DFT results

Formula; Space group; Case; Method; Remark; Result; experimental value
InLaS2; R-3m; (0001)-plane biaxial strain: +1.5%; r2SCAN; -; "m_h* (harmonic average over directions) 0.390 m0; energy difference ΔE with respect to the unstrained lattice 2.897 meV atom⁻¹; mean biaxial stress (tension positive) 1.089 GPa"; -
wurtzite gallium phosphide; -; under 4 GPa; PBEsol; -; m_h* (harmonic average over directions) 0.280 m0; GaP (cubic, F-43m) at ambient pressure: hole mass 0.6 m_e
Ga2InSc3N6; Amm2; -; r2SCAN-L; doubtful; m_h* (harmonic average over directions) 0.652 m0; -
InSbS2; R3m; +1.5% biaxial strain in the (0001) plane, other dimensions held; r2SCAN+rVV10; -; "m_h* (harmonic average over directions) 0.487 m0; energy difference ΔE with respect to the unstrained lattice 3.241 meV atom⁻¹; mean biaxial stress (tension positive) 1.311 GPa"; -
Hg2Cd3S4Se; I-4m2; -; v2-sregTM; -; m_h* (harmonic average over directions) 0.172 m0; -
ScLaNa2Te4; P2/m; -; PBEsol; -; "m_h* (harmonic average over directions) 0.363 m0; G_Hill 17.92 GPa; isotropic Young's modulus in the Voigt–Reuss–Hill (VRH) scheme 45.22 GPa; Poisson's ratio (Voigt–Reuss–Hill average) 0.261; longitudinal sound velocity v_l (polycrystalline) 3.343 km/s"; -
Cd3S2Se; P-4m2; -; GLLB-SC; -; m_h* (harmonic average over directions) 0.391 m0; -
Al2TeSe2; P1; -; AM05; doubtful; m_h* (harmonic average over directions) 0.588 m0; -
AgNaI6; P-1; -; PBEsol; doubtful; m_h* (harmonic average over directions) 0.252 m0; -
C8H10N14O4; P-1; (001)-plane biaxial strain: -2%; r2SCAN+D3(BJ); -; "m_h* (harmonic average over directions) 1.660 m0; energy difference ΔE with respect to the unstrained lattice 0.840 meV atom⁻¹; mean biaxial stress (tension positive) -0.732 GPa"; -
CdLiBN2; I-4m2; at the lattice parameters of LiMgBN2; PBEsol; -; "m_h* (harmonic average over directions) 0.855 m0; elastic tensor component C11 128.9 GPa; elastic tensor component C12 153.6 GPa; elastic tensor component C13 148.0 GPa; elastic tensor component C33 207.4 GPa"; -
NaHCl2; Pnnm; +1.5% uniaxial strain parallel to [010]; PBEsol; -; "m_h* (harmonic average over directions) 1.329 m0; energy difference ΔE with respect to the unstrained lattice 0.241 meV atom⁻¹; axial stress under uniaxial loading (tensile positive) 0.293 GPa"; -
Cd2SiGeP3Sb; P1; -; TASK; -; m_h* (harmonic average over directions) 0.223 m0; -
Al3CrZn2O8; R-3m; -; MS-B86bl; doubtful; m_h* (harmonic average over directions) 4.721 m0; -
PdTl2F3Br; Amm2; applied [001]–[100] shear of +4.5%; HSE06; doubtful; m_h* (harmonic average over directions) 1.358 m0; -
Li3TeS3F; R3m; -; r2SCAN; -; m_h* (harmonic average over directions) 1.092 m0; -